Calculated properties

At the LAK on r2SCAN geometries level, a Zn atom (bonded to 4 O at 1.94 to 2.00 Å) (the 2nd highest in coupling of 3 such) in amorphous Ga-Zn oxide (Ga:Zn = 1:5) (defect-free, quenched sample 7) (remark: such values missed their lab check; a learned potential made the glass) shows a quadrupole coupling C_Q of ⁶⁷Zn of 9.0 MHz. According to r2SCAN with semicore states, a Zn atom (bonded to 4 O at 1.97 to 2.00 Å) in non-crystalline In-Zn oxide of metal composition In:Zn = 1:5 (pristine, quenched model 6) (remark: such values missed their lab check; a learned potential made the glass) has a quadrupole coupling C_Q of ⁶⁷Zn of 9.2 MHz.